Computed values

| formula | space group | case | functional | remark | result | experiment |
|---|---|---|---|---|---|---|
| Ti₃ThNa₂O₉ | No. 165 | - | r2SCAN | - | volume 11.3 Å3/atom | - |
| MnP-type zirconium monotelluride | - | - | r2SCAN | - | enthalpy of formation -1.01 eV per atom | - |
| Hg₂CuS₂I | No. 36 | - | r2SCAN | - | volume 26.4 Å3/atom | - |
| wurtzite cadmium sulphide | No. 186 | - | HSE06+D3 | - | computed bandgap energy 2.28 eV | band gap = 2.42 eV (bulk) |
| Ba₃Ti₃O₁₂B₂ | No. 157 | start: r²SCAN | G₀W₀@r2SCAN | - | smallest direct quasiparticle gap from G0W0 on top of r2SCAN 5.20 eV; energy of the minimum direct gap above E_g in r²SCAN-based G₀W₀ 0.54 eV | - |
| CPN3 | R-3c | - | HSE06 | without LO-TO splitting | top zone-centre optical mode 1452 1/cm | - |
| ScMgZr2 | P4/mmm | - | r2SCAN | - | enthalpy of formation 0.06 eV per atom | - |
| allabogdanite (diiron phosphide) | - | - | r2SCAN | - | rms Fermi velocity 2.11 10⁵ m/s; squared plasma energy (ħω_p)² of the majority spin channel less that of the minority channel 0.9 eV² | - |
| blue gold (In₂Au) | - | - | r2SCAN | - | width of the spectral range with hyperbolic behavior 0.00 eV; C* 8; perceptual lightness L* 88; color coordinate a* -5; b* value -6; minimum ħω_p over polarizations 7.55 eV | - |
| Zr₃C | No. 194 | - | PBEsol | - | electrical resistivity at 300 K 36.4 uOhm cm | - |
| MgZn2-type Cd₂Ca | - | - | anisotropic Eliashberg theory in PBEsol | - | T_c (aniso. Eliashberg) 0.0 K | - |
| AuLi₄N | No. 51 | - | r2SCAN | - | volume 14.0 Å3/atom | - |